First-principles data

Calculations on LaCu2Si2 [I4/mmm, #139] with DFT-HSE06 (remark: not checked against measurements) yield a (ρ₀λ)_a, constant mean free path of 16.3 ×10⁻¹⁶ Ω m², a ρ₀λ product along c (constant mean free path approximation) of 13.5 ×10⁻¹⁶ Ω m² and a (ρ₀λ)_avg, average over transport directions, constant mean free path of 15.2 ×10⁻¹⁶ Ω m².

Calculations on HfOsGe [P-62m] with LAK (remark: not checked against measurements; the lattice has imaginary phonons at 295 K in one or more functionals) yield a (ρ₀λ)_a, constant mean free path of 39.0 ×10⁻¹⁶ Ω m², a ρ₀λ product along c (constant mean free path approximation) of 7.39 ×10⁻¹⁶ Ω m² and a (ρ₀λ)_avg, average over transport directions, constant mean free path of 16.1 ×10⁻¹⁶ Ω m².

Calculations on YCoGe2 [Cmcm] with TASK (remark: not checked against measurements) yield a (ρ₀λ)_a, constant mean free path of 11.6 ×10⁻¹⁶ Ω m², a product of bulk resistivity and electron mean free path for current along b, with constant mean free path of 36.8 ×10⁻¹⁶ Ω m², a ρ₀λ product along c (constant mean free path approximation) of 9.24 ×10⁻¹⁶ Ω m² and a (ρ₀λ)_avg, average over transport directions, constant mean free path of 13.5 ×10⁻¹⁶ Ω m².